Simulation summary

Y3HfCo8 in R3m was studied in r²SCAN, where its energy of formation equals -0.11 eV/atom.

Ra₂LaTaO₆ in C2/m, no. 12 was studied in r²SCAN, where its energy of formation equals -3.32 eV/atom.

Within r²SCAN, Hf₂Au in I4/mmm, no. 139 is found to have an energy of formation of -0.46 eV/atom.

SrMgCu₂ in Pmmn, no. 59 was studied in r²SCAN, where its energy of formation equals -0.03 eV/atom.

MgAl₅ in Amm2, no. 38 was studied in r²SCAN, where its energy of formation equals 0.05 eV/atom.

ω-Zr was studied in r²SCAN, where its energy of formation equals 0.00 eV/atom.

Within r2SCAN+rVV10, NaLaUS₄ in Imma, no. 74 is found to have an energy of formation of -1.93 eV/atom.

CaMgPt2Al2 in P-3m1 was studied in r²SCAN, where its energy of formation equals -0.94 eV/atom.